an isolated pair of neutral C and Sr atoms (lowest electronic state found, relative to the separate atoms) was studied in scalar-relativistic Hartree-Fock (remark: not checked against measurements), where its interaction energy (1.5 Å apart) equals 6.291 eV, its interaction energy (1.6 Å apart) equals 4.648 eV, its interaction energy (1.8 Å apart) equals 1.483 eV and its interaction energy (2 Å apart) equals -0.673 eV.